Task: estimate the DFT-PBEsol result for the band of the O-H stretch of hydrogen-bonded OH bonded to Si (the lower in wavenumber of 2 such; 2 modes per cell) at the reacting site after the step O-H* + Si(nPr)(OMe)3 → O-Si(OMe)3* + C3H8 on a-SiO$_{2}$ (4.1 OH/nm²) (1.5 nm² cell) (remark: such values missed their lab check in r2SCAN+rVV10; one small patch, and a learned potential made the glass; the product may have lower forms).
Answer: intensity-weighted mean harmonic frequency 3090 cm^-1